Calculated properties

r²SCAN run on Zn4Ca2GeSi3 (P-4m2), neutral calcium vacancy (V_Ca), 30-atom cell, from the pure elements finished: defect formation energy = 2.86 eV
r²SCAN+SOC run on Sn3CuRh4La2 (P-4m2), neutral tin self-interstitial (Sn_i), 30-atom cell, from the pure elements (remark: doubtful: it includes the strain energy of another functional's geometry) finished: defect formation energy = 0.07 eV
r²SCAN run on Bi2Zn2Ba (I4/mmm), neutral barium vacancy (V_Ba), 25-atom cell, from the pure elements finished: defect formation energy = 3.25 eV
r²SCAN run on CuIr3 (C2/m), neutral copper vacancy (V_Cu), 36-atom cell, Ir-rich finished: defect formation energy = 1.54 eV